DFT results

At the r²SCAN level, Ta3Nb3Sb2 (Pmm2) shows a N_5d(E<sub>F</sub>) of Ta in states/(eV·Ta atom) of 0.38, a N_4d(E<sub>F</sub>) of Nb in states/(eV·Nb atom) of 0.39, a N_5s(E<sub>F</sub>) of Sb in states/(eV·Sb atom) of 0.004 and a N_5p(E<sub>F</sub>) of Sb in states/(eV·Sb atom) of 0.022.

According to r²SCAN, BaPtP (P-6m2) has a N_5d(E<sub>F</sub>) of Ba in states/(eV·Ba atom) of 0.23, a N_5d(E<sub>F</sub>) of Pt in states/(eV·Pt atom) of 0.45 and a N_3p(E<sub>F</sub>) of P in states/(eV·P atom) of 0.54.

According to r2SCAN+rVV10, InSb<sub>3</sub> (Cmcm) has a N_5s(E<sub>F</sub>) of In in states/(eV·In atom) of 0.11, a N_5p(E<sub>F</sub>) of In in states/(eV·In atom) of 0.17, a N_5s(E<sub>F</sub>) of Sb in states/(eV·Sb atom) of 0.035 and a N_5p(E<sub>F</sub>) of Sb in states/(eV·Sb atom) of 0.37.

At the r²SCAN level, NiRh<sub>3</sub>Al<sub>4</sub> (P4/mmm) shows a N_3d(E<sub>F</sub>) of Ni in states/(eV·Ni atom) of 0.69, a N_4d(E<sub>F</sub>) of Rh in states/(eV·Rh atom) of 0.44 and a N_3p(E<sub>F</sub>) of Al in states/(eV·Al atom) of 0.20.